DFT results

clean (110) surface of tungsten, MoCl5 adsorbed on a full inhibitor layer of butylphosphonic acid (bound by BuPO3H2 → PC4H10O3* + ½ H2; 5.4 per nm²), 1.48 nm² cell
functional: rev-vdW-DF2//r2SCAN+rVV10
remark: not checked against measurements; the adsorbed precursor is ionized, so this holds only at about one per cell
molecular E_ads, negative for exothermic adsorption: -1.72 eV

clean (110) surface of molybdenum, MoO2Cl2 adsorbed on a full inhibitor layer of isopropanol (bound by iPrOH → C3H7O* + ½ H2; 3.9 per nm²), 1.54 nm² cell
functional: rev-vdW-DF2//r2SCAN+rVV10
remark: not checked against measurements
molecular E_ads, negative for exothermic adsorption: -0.83 eV